DFT results

| formula | symmetry | theory | result | lab value |
|---|---|---|---|---|
| BaLaO2Br | Cmcm, #63 | r2SCAN+D3 | calculated band gap Eg 3.8 eV | - |
| ordered K0.5Li0.5F | P4/nmm, #129 | r2SCAN0 | calculated smallest direct gap 10.48 eV; crystallographic density Dx 2.71 g/cc; energy relative to competing phases 7 meV/atom | - |
| sulfuryl dichloride | Fdd2, #43 | r2SCAN+D4 | crystallographic density Dx 2.10 g/cc; energy relative to competing phases -83 meV/atom | - |
| MnMoO4 | F-43m | DFT-PBE | crystallographic density Dx 2.19 g/cc; energy relative to competing phases -29 meV/atom; atomisation energy per atom 5.66 eV per atom | MnMoO4 (α, C2/m): density 4.05 g/cm³ (297 K, pycnometry) |
| Ca2Fe2O7 | Fd-3m, #227 | r2SCAN+U | E_form -1.9 eV per atom | - |
| Tl2BeGeTe4 | I-42m, #121 | r2SCAN+rVV10 | crystallographic density Dx 7.04 g/cc; energy relative to competing phases 19 meV/atom; atomisation energy per atom 3.12 eV per atom | - |
| TaNiSi | Pnma, #62 | DFT-r2SCAN | crystallographic density Dx 11.19 g/cc; energy relative to competing phases -66 meV/atom; atomisation energy per atom 6.47 eV per atom; total DOS at the Fermi energy 0.53 per eV per atom | - |
| SrRu3Rh3As4 | P-6m2 | DFT-PBE | atomic volume 16 Å³ per atom | - |
| Ti2CdB2 | P-6m2, #187 | DFT-r2SCAN | bulk modulus K 144 GPa | - |
| LiCuFeF6 | P4_2nm, #102 | DFT-PBE | atomic volume 11 Å³ per atom | - |
| lanthanum tetraboride | P4/mbm, #127 | DFT-PBE | calculated band gap Eg 0.0 eV | band gap 0 eV (metallic, no gap) |
| BaBiTeS2 | C2, #5 | r2SCAN+rVV10 | atomic volume 31 Å³ per atom | - |
| YFe2O4 | C2/m | r2SCAN+U | atomic volume 13 Å³ per atom | - |
| rhombohedral yttrium oxide chloride | - | vdW-DF-cx | total magnetic moment per atom 0.0 μ_B/atom | - |
| KTiCl3 | Pnma, #62 | DFT-r2SCAN | total magnetic moment per atom 0.0 μ_B/atom | - |
| KLuCl4 | P2/c, #13 | r2SCAN+rVV10 | atomic volume 30 Å³ per atom | - |